Computed values

Q: What does TASK give for nickel replacing zinc (site 1 of 2) in monoclinic ZnAs2 (1 out of 8) (remark: doubtful: the moment doesn't fit the electron count, so bands are partly filled on this k-mesh)?
A: The net magnetic moment of the simulation cell (spin only) is 1.175 μB and the maximum site-projected spin moment is 0.683 μB.

Task: estimate the r2SCAN result for a neutral vacancy on the phosphorus sublattice (next to 7 Mg) in CaMg5P4 (space group P-3m1) (periodic cell with 40 atoms) (remark: doubtful).
Answer: net magnetic moment of the simulation cell (spin only) 1 μB

Task: estimate the TASK result for tellurium replacing bromine in Tl2O2ClBr (space group Pmm2) (1 out of 4).
Answer: net magnetic moment of the simulation cell (spin only) 0.999 μB and maximum site-projected spin moment 0.608 μB

Task: estimate the PBEsol result for arsenic replacing sulfur (next to 3 Ba and 3 Ca) in Ba2CaS3 (space group P-3m1) (1 out of 12).
Answer: net magnetic moment of the simulation cell (spin only) 1 μB and maximum site-projected spin moment 0.432 μB

Task: estimate the PBEsol result for barium replacing rubidium in RbBeCl3 (space group C2/m) (1 out of 6) (remark: doubtful: the moment doesn't fit the electron count, so bands are partly filled on this k-mesh).
Answer: net magnetic moment of the simulation cell (spin only) 0.889 μB and maximum site-projected spin moment 0.216 μB

Task: estimate the PBEsol result for N substituting for O (4-fold site) in ZnVO3 (space group Cmcm) (1 in 18).
Answer: net magnetic moment of the simulation cell (spin only) 5 μB and maximum site-projected spin moment 0.744 μB

Q: What does r2SCAN give for germanium replacing boron in Li2BF5 (space group Fddd) (1 out of 4)?
A: The net magnetic moment of the simulation cell (spin only) is 1 μB.

Q: What does mBJ give for rhenium replacing magnesium in wolframite-type MgMoO4 (1 out of 4)?
A: The net magnetic moment of the simulation cell (spin only) is 1 μB and the maximum site-projected spin moment is 2.336 μB.